{"compound": "rhombohedral Zn₂CaSO₆", "space_group": "R-3", "method": "r2SCAN", "electron effective mass m* [mₑ]": 0.40}
{"compound": "orthorhombic Cd₃SSeTe", "space_group": "Imm2", "method": "PBEsol", "atomic volume [Å³/atom]": 28.8}
{"compound": "orthorhombic Cd₂MgTe₃", "space_group": "Cmc2₁", "method": "WC", "calculated minimum direct band gap [eV]": 1.159}
{"compound": "tetragonal VNb₆TaSe₄", "space_group": "I4mm", "method": "SCAN+rVV10", "formation energy from the elements [eV atom⁻¹]": -0.56}
{"compound": "orthorhombic In₂SSe₂", "space_group": "Imm2", "method": "HSE06", "calculated electronic band gap [eV]": 1.79}
{"compound": "NaZnAs", "space_group": "P-6m2", "method": "LDA", "atomic volume [Å³/atom]": 21.3}
{"compound": "cubic InPd₃", "space_group": "Pm-3m", "method": "PBEsol", "remark": "without LO-TO splitting", "highest phonon wavenumber at q = 0 (without LO–TO splitting) [1/cm]": 204}
{"compound": "rhombohedral Ir", "space_group": "R-3m", "method": "LDA", "electronic density of states near the Fermi level (within about 0.2 eV) [states/eV per atom]": 1.044, "average Fermi velocity [10⁵ m/s]": 5.484}
{"compound": "tetragonal Ga₂InN₃", "space_group": "I-4m2", "method": "LDA", "atomic volume [Å³/atom]": 12.5}
{"compound": "rhombohedral SnPb₃S₂Se₂", "space_group": "R-3m", "method": "r2SCAN", "remark": "without LO-TO splitting", "highest phonon wavenumber at q = 0 (without LO–TO splitting) [1/cm]": 222}
{"compound": "rhombohedral Al₂GaInN₄", "space_group": "R-3m", "system": "at 5 GPa", "method": "HSE06", "calculated electronic band gap [eV]": 3.55}
{"compound": "hexagonal NaIF₂", "space_group": "P6₃/mmc", "method": "PBEsol+D3(BJ)", "atomic volume [Å³/atom]": 20.2}
{"compound": "rhombohedral SnPb₂Mg₂S₅", "space_group": "R3m", "system": "-1.2% uniaxial strain along [0001]", "method": "MACE-MPA-0 (machine-learned potential)", "E_strain [meV/atom]": 0.727, "uniaxial normal stress (compression negative) [GPa]": -0.830}
{"compound": "α-HfBaP₂O₈", "system": "-0.75% uniaxial strain along [001]", "method": "r2SCAN", "atomic volume [Å³/atom]": 14.9}
{"compound": "hexagonal Al₆TiSc", "space_group": "P-6m2", "method": "MS1", "electronic density of states near the Fermi level (within about 0.2 eV) [states/eV per atom]": 0.369}
{"compound": "tetragonal HgBeGe₂P₄", "space_group": "I-4", "method": "HSE06", "calculated minimum direct band gap [eV]": 1.861, "hole effective mass mh* harmonically averaged over directions [mₑ]": 0.223, "G_Hill [GPa]": 54.78, "isotropic Young's modulus in the Voigt–Reuss–Hill (VRH) scheme [GPa]": 135.2, "single-crystal elastic constant C11 [GPa]": 135.7, "single-crystal elastic constant C12 [GPa]": 57.68}